Calculated properties

## monoclinic HfO$_{2}$ in P2$_{1}$/c, (Vac$_{O}$–F$_{O}$) defect complex, first O site 4-coordinate by Hf, mean 2.20 Å, second O site 3-coordinate by Hf, mean 2.08 Å, spin-only moments 1 μB (charge +2) and 0 μB (charge +1), charge +2 in a higher-lying local minimum
HISS results
remark: the pair isn't bound at some charges; such barriers missed their lab check, and real ones can be far lower
classical e⁻ capture barrier (CCD curve crossing, q$_{initial}$ = +2): 0.55 eV
electron capture barrier from Marcus theory (initial charge state +2): 0.51 eV